Simulation summary

We ran PBEsol on Hg2ZnCd3Se6 [P1] and found that its bulk modulus is 53 GPa. We ran PBEsol on diamond-cubic germanium and found that its bulk modulus is 68 GPa. When it is measured, the bulk modulus is 77.2 GPa (diamond, 298 K). We ran HSEsol on WMoVCrC2 [P4mm] and found that its bulk modulus is 351 GPa. We ran MACE-MPA-0 (machine-learned potential) on BaAu3Ag2 [P6/mmm] and found that its bulk modulus is 63 GPa. We ran PET-OMat-S (machine-learned potential) on Mg6Se4TeS [Cm] and found that its bulk modulus is 44 GPa. We ran PET-OMAD-S (machine-learned potential) on Zn5SeTe4 [I-4] and found that its bulk modulus is 50 GPa. We ran PBEsol on TaW3Mo4 [Pmmm] and found that its bulk modulus is 289 GPa. We ran HSE12s on BaTa2Se6 [P-31m] and found that its bulk modulus is 35 GPa. When Cu3AsSe3S [R3m] is calculated with PBEsol, the bulk modulus is 75 GPa. When β-plumbous fluoride is calculated with PET-OMAD-S (machine-learned potential), the bulk modulus is 68 GPa. Measurements on it find a bulk modulus of 61.07 GPa (fluorite, single crystal, 300 K, adiabatic, ultrasonic pulse). When NiSn2 [Fm-3m] is calculated with PBEsol, the bulk modulus is 96 GPa. We ran MACE-MPA-0 (machine-learned potential) on Mg5STe4 [R3m] and found that its bulk modulus is 41 GPa. We ran PBEsol on Sc3InB4 [Pmmm] and found that its bulk modulus is 136 GPa. We ran PBEsol on InGaAl2Sb4 [Pmm2] and found that its bulk modulus is 50 GPa. We ran r²SCAN on Ga5P2As3 [I-4m2] and found that its bulk modulus is 79 GPa. We ran PBEsol on Mg2SnGeP4 [I-4] and found that its bulk modulus is 65 GPa. When BaBeSbH [P3m1] is calculated with PET-OMat-S (machine-learned potential), the bulk modulus is 45 GPa. When ReFePd [P3m1] is calculated with PBEsol (remark: not the ground state; doubtful), the bulk modulus is 284 GPa. When ZrAgAl2 [P4/mmm] is calculated with EAM (force field), the bulk modulus is 78 GPa. We ran PBEsol on KRbLaSbSe4 [P2/m] and found that its bulk modulus is 36 GPa. When MgGa2Se4 [P-42m] is calculated with PET-OMAD-S (machine-learned potential), the bulk modulus is 40 GPa. When Fe2Pd5Pt [I4/mmm] is calculated with PBEsol, the bulk modulus is 210 GPa. When Mg2CuPt3Zn6 [Imm2] is calculated with SevenNet-l3i5 (machine-learned potential), the bulk modulus is 115 GPa. When Ni3Pd3In2Sn4 [Imm2] is calculated with PBEsol, the bulk modulus is 122 GPa.